Simulation summary

Compound & Symmetry & System & Functional & Remark & Surface energy [J/m²] & measured \\
\hline
hcp Ag & - & (10-10) face, t_film = 7.5 Å & revPBE & - & 0.79 & Ag (Fm-3m): mean surface energy 1.12 J/m² (at the melting point) \\
Y2ScInN4 & R-3m & (11-20) surface, 6.7 Å film & SevenNet-l3i5 (machine-learned potential) & - & 1.75 & - \\
Hf3CN2 & No. 71 & (010) face, t_film = 6.9 Å & PBE & - & 1.57 & - \\
TiNiGe & No. 62 & (100) face, t_film = 12.4 Å & PW91 & doubtful: it includes the strain energy of another functional's geometry & 2.28 & - \\
GaN & - & (10-10) face, t_film = 11.2 Å & r2SCAN+rVV10 & doubtful: it includes the strain energy of another functional's geometry & 2.01 & - \\
Nb2WMo2 & Fmm2 & (010) surface, 6.8 Å film & PBE & - & 2.71 & - \\
C54-TiSi2 & - & (010) face, t_film = 8.2 Å & PET-OMAD-S (machine-learned potential) & - & 2.20 & - \\
roquesite (CuInS2) & - & (110) face, t_film = 5.8 Å & PBE & doubtful: it includes the strain energy of another functional's geometry & 0.40 & - \\